First-principles data

Crystal  Symmetry  System  Theory  Remark  Result
AlSc  #221  free-standing [110] NW (diameter 1.01 nm), 20 atoms per unit cell, composition Al10Sc10  DFT-r2SCAN  magnetic here, unlike the bulk, perhaps spuriously  N(EF) (with broadening, EF within the gap) 0.108 states/(eV atom)
NiCl2 (10-14) surface  -  reaction Ni(acnac)* + Cl* → Ni vacancy + NiCl(acnac)(g) (acnac = 4-iminopent-2-en-2-olate) at a top Ni atom (originally bonded to 5 Cl), in-plane supercell area: 1.44 nm2  ωB97M-V//r2SCAN+rVV10  not checked against measurements; another spin state is close in energy  energy required for desorption of the etch product 3.06 eV
α-cristobalite SiO2(101) with 4.9 single silanols per nm²  -  band of the antisymmetric C-H stretch of CH3 bonded to O (6 modes per cell) at the reacting site after the step Hf-O-H* + Ti(OMe)4 → Hf-O-Ti(OMe)3* + MeOH (earlier: HfCl4 binds at O-H and loses Cl as HCl, then H2O replaces the grafted group's Cl with OH, releasing HCl (three times)), 1.6 nm² cell  DFT-PBEsol  not checked against measurements; the product may have lower forms; rough, from few k-points  integrated IR absorption intensity per cell, summed over both in-plane polarisations 73 km/mol
gaseous SnF(NH2)3  -  name: triamidofluorotin  G0W0@ωB97X-D3(BJ)//ωB97X-D3(BJ)  not checked against measurements  IE of occupied level 2, numbered from the top with degenerate levels merged 13.3 eV; IE of occupied level 3, numbered from the top with degenerate levels merged 14.1 eV; IE of occupied level 4, numbered from the top with degenerate levels merged 14.5 eV; IE of occupied level 5, numbered from the top with degenerate levels merged 16.7 eV; IE of occupied level 6, numbered from the top with degenerate levels merged 17.4 eV; IE of occupied level 7, numbered from the top with degenerate levels merged 26.7 eV
surface step Rh(C2H4)2(ads) → Rh(C2H4)(ads) + C2H4(ads) on Al/Rh-terminated RhAl(110) with a preadsorbed AlCl coverage of 5.9 nm⁻²  -  periodic surface cell of 1.01 square nanometres  harmonic transition-state theory on RPBE//rev-vdW-DF2  the barrier may be too high, as the path starts above the reactants' lowest state; the layer rearranges into a higher form than its reference, and a lower one may exist; the barrier may be too low, as DFT didn't follow the whole path  log10(k1/s⁻¹), forward step, T = 200 °C -11.6; log10(k1/s⁻¹), forward step, T = 300 °C -7.2; log10(k1/s⁻¹), forward step, T = 400 °C -4.2
cluster of 4 Co atoms on the bare monoclinic ZrO2(-111) surface  -  lowest-energy structure found, unreacted with the surface  r2SCAN+rVV10  this method missed its lab check; rests on an intact structure that is metastable against reacting with the surface  island binding energy per atom with respect to well-separated adatoms (> 0 if bound) 1.01 eV; energy required to detach a single atom from the cluster onto the bare surface as an isolated adatom 1.29 eV
P21/c Hf0.5Zr0.5O2 co-doped with 6.25% La on the cation sublattice and 3.12% H on the anion sublattice  -  zero stress, one Hf15Zr15La2O62H2 special quasirandom structure (SQS)  r2SCAN+rVV10  -  average AIM (Bader) charge of La 2.12 e; average AIM (Bader) charge of Hf 2.71 e; average AIM (Bader) charge of Zr 2.67 e; average AIM (Bader) charge of O -1.35 e; average AIM (Bader) charge of H -0.62 e
cubic BAs  -  vanadium at the B position, spin magnetic moments of 2 and 3 μB in charge states 0 and -1, respectively, metastable in charge state -1  HISS  from an extrapolated curve; such barriers missed their lab check, and real ones can be far lower  classical electron capture barrier at charge 0 from the configuration coordinate diagram 0.07 eV
hydroxylated hexagonal La2O3(0001) (10.0 OH/nm²)  -  C atom (in C5H7O2; bonded to H and 2 C) of reacted acetylacetone (enol) (split into C5H7O2 (on La) and H (on O)), surface concentration Γ = 0.83 nm⁻²  r2SCAN ΔSCF on r2SCAN+rVV10 geometries  not checked against measurements; one of several forms of this termination; the surface is metastable, as it has a lower form; other products may be lower  initial-state part of the C 1s shift (relative to C bonded to H and 2 C in gaseous Hacac) -0.77 eV
initially bare monoclinic HfO2(-111), then modified (O replaced by 2 F: 1.5 per nm²)  -  recoil ejection of HfF from the surface, kick along the outward normal to the group HfF as a whole with ligands that it shared with its neighbours, which has 6 Hf-O and 1 F-Hf bonds to the surface and whose Hf lies 1.93 Å below the highest atom, 1.31 nm² cell at 0 K, one trajectory after a recoil of 25.41 eV, the departing fragment being the kicked atoms with any ligands that hung on them, less any that have broken away  r2SCAN molecular dynamics  -  magnetic moment within the departing fragment's atomic spheres at 10.3 fs 0.00 μ_B; magnetic moment within the departing fragment's atomic spheres at 21.68 fs 0.00 μ_B; magnetic moment within the departing fragment's atomic spheres at 33.74 fs 0.00 μ_B; magnetic moment within the departing fragment's atomic spheres at 46.84 fs 0.00 μ_B; magnetic moment within the departing fragment's atomic spheres at 59.18 fs 0.00 μ_B; magnetic moment within the departing fragment's atomic spheres at 73.9 fs 0.00 μ_B
Si3H8* + Br* → SiH3SiH2SiH2* + HBr* on NbSi2(10-12) (Si termination, precovered with 6.5 Br per nm²)  -  periodic surface cell of 1.53 square nanometres  harmonic transition-state theory on rev-vdW-DF2  this method missed its lab check on clean surfaces' barriers; the surface itself rearranges; an adsorbed state may be short-lived; the layer rearranges into a higher form than its reference, and a lower one may exist; only an estimate, as no saddle converged  common logarithm of the rate constant of the forward reaction in s⁻¹ per site, at 200 °C and unit coverages -9.6; common logarithm of the rate constant of the forward reaction in s⁻¹ per site, at 300 °C and unit coverages -5.9; common logarithm of the rate constant of the forward reaction in s⁻¹ per site, at 400 °C and unit coverages -3.3; log10 of the reverse rate constant in s⁻¹ at 300 °C, per site at unit coverages -1.2
β-Ga2O3  -  Li(i)–Ca(Ga) complex, minimum-energy configuration at every charge state  DD-r2SCAN  not checked against measurements  transition level ε(+/0) measured from the VBM 1.26 eV; pressure dependence of the (+1/0) level above EV, d(ET − EV)/dP -6 meV/GPa; pressure coefficient of the (+1/0) transition level relative to the conduction band, as depth below the CBM 51 meV/GPa